A neutral Te-on-Pd antisite in Pd3Te8 (space group R-3) (33-atom cell, Pd-rich) was studied in rev-vdW-DF2 (remark: doubtful: it includes the strain energy of another functional's geometry), where its defect formation energy equals 2.28 eV.
Within r2SCAN+D3(BJ)-ATM, a Va$_\text{In}^{0}$ center in AuAg$_5$In$_2$ (space group Pbam) (vs. pure elements, 32 atoms/cell) is found to have a defect formation energy of 1.00 eV.
Within r2SCAN+SOC, a Sn$_\text{Se}^{0}$ center (site 2 of 5) in Pb$_3$Sn$_3$SSe$_5$ (space group P3m1) (vs. pure elements, 36 atoms/cell) (remark: doubtful: it includes the strain energy of another functional's geometry) is found to have a defect formation energy of 2.28 eV.
A B$_\text{i}^{0}$ center in La$_3$Rh$_9$B$_2$Ge (space group P$\bar{3}$m1) (vs. pure elements, 30 atoms/cell) was studied in HSE06 (remark: doubtful: it includes the strain energy of another functional's geometry), where its defect formation energy equals 0.16 eV.
A C$_\text{i}^{0}$ center in Au$_8$Al (space group C2/m) (in the gold-rich limit, using a cell of 27 atoms) was studied in PET-MAD-S 1.6 (machine-learned potential), where its defect formation energy equals 3.63 eV.
Within PBEsol, an Ag$_\text{Mg}^{0}$ center in MgAu$_5$Ag$_2$ (space group C2/m) (vs. pure elements, 32 atoms/cell) is found to have a defect formation energy of 1.50 eV.
Within r2SCAN, a W$_\text{Mo}^{0}$ center (next to 12 Al) in WMo$_3$Cu$_2$Al$_{10}$ (space group Cmmm) (vs. pure elements, 32 atoms/cell) is found to have a defect formation energy of 0.59 eV.
Within PET-OMAD-S (machine-learned potential), a Va$_\text{Al}^{0}$ center (next to 3 Al and 7 Mg) in BaMg$_7$Al$_5$ (space group Cm) (vs. pure elements, 26 atoms/cell) is found to have a defect formation energy of 0.76 eV.
A Ni$_\text{Si}^{0}$ center (next to 8 Co and 2 Ni) in Co$_3$NiSi$_2$ (space group Pmn2$_1$) (vs. pure elements, 24 atoms/cell) was studied in r2SCAN, where its defect formation energy equals 1.92 eV.
Within HSE06, a Ti$_\text{i}^{0}$ center in Ti$_6$N (space group P$\bar{3}$1m) (in the nitrogen-rich limit, using a cell of 28 atoms) (remark: doubtful: it includes the strain energy of another functional's geometry) is found to have a defect formation energy of 3.92 eV.
Within PBEsol, a H$_\text{i}^{0}$ center in HfGeO$_4$ (space group I4$_1$/amd) (vs. pure elements, 36 atoms/cell) is found to have a defect formation energy of 1.87 eV.
Within MACE-MPA-0 (machine-learned potential), a neutral Ni vacancy in Co4Ni3 (space group P63/m) (28-atom cell, Ni-rich) is found to have a defect formation energy of 1.69 eV.
A Va$_\text{Ti}^{0}$ center (site 1 of 2) in TiTaC (space group R3m) (vs. pure elements, 24 atoms/cell) was studied in LDA (remark: doubtful: it includes the strain energy of another functional's geometry), where its defect formation energy equals 4.61 eV.
A neutral Pb vacancy (site 1 of 3) in Pb5S4Te (space group Immm) (30-atom cell, from the pure elements) was studied in r2SCAN, where its defect formation energy equals 2.14 eV.
An Al$_\text{In}^{0}$ center (site 2 of 2) in ordered In$_{0.75}$Al$_{0.25}$Sb (space group Amm2) (vs. pure elements, 32 atoms/cell) was studied in r2SCAN+D3(BJ)-ATM, where its defect formation energy equals 0.00 eV.
Within HSE06, a neutral H interstitial in RuMn3S6 (space group R-3) (30-atom cell, from the pure elements) (remark: not the ground state; doubtful: it includes the strain energy of another functional's geometry) is found to have a defect formation energy of 0.77 eV.
Within r2SCAN, an O$_\text{i}^{0}$ center in cubic Rb$_2$TiF$_6$ (space group Fm$\bar{3}$m) (vs. pure elements, 36 atoms/cell) is found to have a defect formation energy of 2.59 eV.
A neutral As-on-Ga antisite (site 2 of 2) in Ga4Al3As7 (space group P1) (42-atom cell, from the pure elements) was studied in PBEsol, where its defect formation energy equals 1.93 eV.
A Ga$_\text{i}^{0}$ center in Sr$_3$Ga$_2$As$_4$ (space group C2/c) (vs. pure elements, 36 atoms/cell) was studied in HSE06 (remark: doubtful: it includes the strain energy of another functional's geometry), where its defect formation energy equals 2.13 eV.
Within r2SCAN+rVV10, a Pb$_\text{Te}^{0}$ center in Pb$_4$SSe$_2$Te (space group P2/m) (vs. pure elements, 32 atoms/cell) is found to have a defect formation energy of 2.61 eV.
Within HSE06, an O$_\text{i}^{0}$ center in TiTa$_5$W$_6$ (space group C2/m) (vs. pure elements, 24 atoms/cell) (remark: doubtful: it includes the strain energy of another functional's geometry) is found to have a defect formation energy of -2.98 eV.
A Va$_\text{Zr}^{0}$ center (11-fold site) in Zr$_6$ZnSb$_2$ (space group P31m) (vs. pure elements, 27 atoms/cell) was studied in r2SCAN+SOC (remark: doubtful: it includes the strain energy of another functional's geometry), where its defect formation energy equals 3.18 eV.
Within LAK, an O$_\text{i}^{0}$ center in Sr$_8$BiSb$_5$ (space group I$\bar{4}$) (vs. pure elements, 28 atoms/cell) (remark: doubtful: it includes the strain energy of another functional's geometry) is found to have a defect formation energy of -2.97 eV.
A Va$_\text{O}^{0}$ center (site 6 of 6) in CdSnO$_2$ (space group Pm) (vs. pure elements, 24 atoms/cell) was studied in rev-vdW-DF2, where its defect formation energy equals 2.98 eV.